## rhombohedral ordered Hf0.25Zr0.75Se2 (space group R-3m)
r2SCAN+rVV10 results
B/G ratio: 1.92
longitudinal speed of sound: 3.12 km/s
shear wave velocity: 1.73 km/s
Debye-averaged speed of sound: 1.93 km/s
ΘD: 193 K
lower limit of lattice thermal conductivity: 0.42 W/(m K)